DFT results

Task: estimate the r2SCAN result for a Zn atom (bonded to 4 O; 2.96 Å from the defect) at interstitial H (charge -1; as H on metal; nearest metals Ga at 1.6 Å, Ga at 2.7 Å, Zn at 2.8 Å, Zn at 3.0 Å and Ga at 3.0 Å) in amorphous Ga-Zn-O with Ga:Zn = 2:1 (remark: not checked against measurements; a learned potential made the glass; usually not the lowest form at this charge; includes a lasting rearrangement of the glass; without the cell's charged background, about 0.2 eV higher per unit of positive charge; with the core hole its sign may differ).
Answer: initial-state Zn 1s core-level binding energy shift relative to the Zn average in the defect-free film -0.14 eV and initial-state Zn 1s core-level binding energy shift relative to the same atom in the defect-free structure -0.17 eV

Task: estimate the r2SCAN result for a Zn atom (bonded to 4 O; 3.38 Å from the defect) at an O vacancy (charge +2; the missing O was bonded to 2 Ga and 1 Zn; nearest metals Ga at 2.1 Å, Zn at 2.6 Å, Zn at 3.0 Å, Ga at 3.3 Å and Zn at 3.4 Å) in amorphous Ga-Zn oxide (Ga:Zn = 1:5) (remark: not checked against measurements; a learned potential made the glass; without the cell's charged background, about 0.2 eV higher per unit of positive charge; with the core hole its sign may differ).
Answer: initial-state Zn 1s core-level binding energy shift relative to the Zn average in the defect-free film 0.18 eV and initial-state Zn 1s core-level binding energy shift relative to the same atom in the defect-free structure 0.03 eV

Q: What does r2SCAN give for a Zn atom (bonded to 4 O; 3.46 Å from the defect) at interstitial H (charge -1; as H on metal; nearest metals Zn at 1.6 Å, Zn at 1.7 Å, Ga at 2.8 Å, Ga at 3.3 Å and Zn at 3.4 Å) in amorphous Ga-Zn-O with Ga:Zn = 1:1 (remark: not checked against measurements; a learned potential made the glass; usually not the lowest form at this charge; includes a lasting rearrangement of the glass; without the cell's charged background, about 0.2 eV higher per unit of positive charge; with the core hole its sign may differ)?
A: The initial-state Zn 1s core-level binding energy shift relative to the Zn average in the defect-free film is -0.10 eV and the initial-state Zn 1s core-level binding energy shift relative to the same atom in the defect-free structure is 0.29 eV.

Q: What does r2SCAN give for a Zn atom (neighbours O at 1.89, 1.95 and 2.09 Å; H at 1.61 Å; nearest metal Zn at 2.89 Å; 1.61 Å from the defect) at interstitial H (charge -1; as H on metal; nearest metals Zn at 1.6 Å, Zn at 1.6 Å, Ga at 3.0 Å, Zn at 3.5 Å and Zn at 3.6 Å) in amorphous Ga-Zn oxide (Ga:Zn = 1:2) (remark: not checked against measurements; a learned potential made the glass; usually not the lowest form at this charge; includes a lasting rearrangement of the glass; without the cell's charged background, about 0.2 eV higher per unit of positive charge; with the core hole its sign may differ)?
A: The initial-state Zn 1s core-level binding energy shift relative to the Zn average in the defect-free film is 0.38 eV and the initial-state Zn 1s core-level binding energy shift relative to the same atom in the defect-free structure is -0.10 eV.